Calculated properties

Formula & Space group & Method & Result \\
\hline
tetragonal Pd$_5$AlSb & #123 & r2SCAN meta-GGA & number of electrons in occupied 4d states per Pd atom 9.3; barycentre of the filled part of the Pd 4d band referenced to the Fermi energy -3.20 eV; number of electrons in occupied 3p states per Al atom 1.9; barycentre of the filled part of the Al 3p band referenced to the Fermi energy -4.11 eV; number of electrons in occupied 5s states per Sb atom 1.5; barycentre of the filled part of the Sb 5s band referenced to the Fermi energy -10.39 eV \\
monoclinic KBCF$_6$ & #14 & r2SCAN meta-GGA & number of electrons in occupied 3p states per K atom 6.0; potassium 3p band centre (filled states only, valence band top at zero) -10.32 eV; number of electrons in occupied 2p states per B atom 1.1; boron 2p band centre (filled states only, valence band top at zero) -4.95 eV; number of electrons in occupied 2p states per C atom 1.7; carbon 2p band centre (filled states only, valence band top at zero) -6.11 eV \\
tetragonal Mg$_2$Au$_2$Zn & #127 & r2SCAN meta-GGA & number of electrons in occupied 5d states per Au atom 9.8; barycentre of the filled part of the Au 5d band referenced to the Fermi energy -5.17 eV; number of electrons in occupied 3d states per Zn atom 10; barycentre of the filled part of the Zn 3d band referenced to the Fermi energy -7.53 eV \\
tetragonal Ag$_4$Zn$_4$In & #139 & r2SCAN meta-GGA & number of electrons in occupied 5p states per In atom 3.2; barycentre of the filled part of the In 5p band referenced to the Fermi energy -3.77 eV \\
rhombohedral Ba$_3$SmInS$_6$ & #167 & r2SCAN+rVV10 & number of electrons in occupied 3p states per S atom 5.1; sulfur 3p band centre (filled states only, valence band top at zero) -1.35 eV \\
tetragonal LaPt$_3$As & #107 & r2SCAN meta-GGA & number of electrons in occupied 5d states per La atom 2.1; barycentre of the filled part of the La 5d band referenced to the Fermi energy -3.23 eV; number of electrons in occupied 4f states per La atom 0.2; barycentre of the filled part of the La 4f band referenced to the Fermi energy -2.26 eV; number of electrons in occupied 5d states per Pt atom 8.9; barycentre of the filled part of the Pt 5d band referenced to the Fermi energy -3.57 eV \\
tetragonal LaIr$_2$Zn$_4$ & #136 & r2SCAN meta-GGA & number of electrons in occupied 3d states per Zn atom 10; barycentre of the filled part of the Zn 3d band referenced to the Fermi energy -7.30 eV \\
Zr12TiZn3 & P4/mmm & r2SCAN meta-GGA & number of electrons in occupied 4d states per Zr atom 3.3; barycentre of the filled part of the Zr 4d band referenced to the Fermi energy -1.37 eV; number of electrons in occupied 3d states per Ti atom 2.7; barycentre of the filled part of the Ti 3d band referenced to the Fermi energy -1.20 eV; number of electrons in occupied 3d states per Zn atom 9.9; barycentre of the filled part of the Zn 3d band referenced to the Fermi energy -6.79 eV \\
tetragonal Sr$_2$Ag$_4$GeSb$_3$ & #115 & r2SCAN+rVV10 & number of electrons in occupied 4d states per Ag atom 9.8; barycentre of the filled part of the Ag 4d band referenced to the Fermi energy -5.04 eV; number of electrons in occupied 4s states per Ge atom 1.8; barycentre of the filled part of the Ge 4s band referenced to the Fermi energy -7.81 eV; number of electrons in occupied 4p states per Ge atom 3.0; barycentre of the filled part of the Ge 4p band referenced to the Fermi energy -2.81 eV \\
Heusler Rh$_2$CuSn & - & r2SCAN meta-GGA & number of electrons in occupied 4d states per Rh atom 8.5; barycentre of the filled part of the Rh 4d band referenced to the Fermi energy -2.40 eV; number of electrons in occupied 3d states per Cu atom 9.7; barycentre of the filled part of the Cu 3d band referenced to the Fermi energy -2.32 eV; number of electrons in occupied 5s states per Sn atom 1.3; barycentre of the filled part of the Sn 5s band referenced to the Fermi energy -8.51 eV \\
Sm3Ru2Ge4 & C2/m & r2SCAN meta-GGA & number of electrons in occupied 5d states per Sm atom 2.2; barycentre of the filled part of the Sm 5d band referenced to the Fermi energy -2.42 eV; number of electrons in occupied 4d states per Ru atom 7.4; barycentre of the filled part of the Ru 4d band referenced to the Fermi energy -2.35 eV; number of electrons in occupied 4s states per Ge atom 1.4; barycentre of the filled part of the Ge 4s band referenced to the Fermi energy -8.84 eV \\
rhombohedral Al$_8$BC$_5$ & #166 & r2SCAN meta-GGA & number of electrons in occupied 3p states per Al atom 1.5; number of electrons in occupied 2p states per B atom 3.0; barycentre of the filled part of the B 2p band referenced to the Fermi energy -2.36 eV; number of electrons in occupied 2p states per C atom 3.9; barycentre of the filled part of the C 2p band referenced to the Fermi energy -2.69 eV \\
Ti3Ta3Sb2 & R32 & r2SCAN meta-GGA & number of electrons in occupied 3d states per Ti atom 3.0; barycentre of the filled part of the Ti 3d band referenced to the Fermi energy -1.45 eV; number of electrons in occupied 5d states per Ta atom 4.3; barycentre of the filled part of the Ta 5d band referenced to the Fermi energy -1.84 eV; number of electrons in occupied 5s states per Sb atom 1.4; barycentre of the filled part of the Sb 5s band referenced to the Fermi energy -10.80 eV \\
tetragonal La$_2$NiBi$_4$ & #115 & r2SCAN+rVV10 & number of electrons in occupied 5d states per La atom 2.2; number of electrons in occupied 4f states per La atom 0.2; barycentre of the filled part of the La 4f band referenced to the Fermi energy -1.33 eV; number of electrons in occupied 3d states per Ni atom 8.9; barycentre of the filled part of the Ni 3d band referenced to the Fermi energy -1.66 eV; number of electrons in occupied 6s states per Bi atom 1.7 \\
monoclinic Sr$_2$SnS$_4$ & #14 & r2SCAN+rVV10 & number of electrons in occupied 5s states per Sn atom 1.2; tin 5s band centre (filled states only, valence band top at zero) -8.29 eV; number of electrons in occupied 5p states per Sn atom 2.1; number of electrons in occupied 3p states per S atom 5.0; sulfur 3p band centre (filled states only, valence band top at zero) -1.77 eV \\
monoclinic Ag$_2$AuGe & #15 & r2SCAN meta-GGA & number of electrons in occupied 4p states per Ge atom 3.0; barycentre of the filled part of the Ge 4p band referenced to the Fermi energy -3.67 eV \\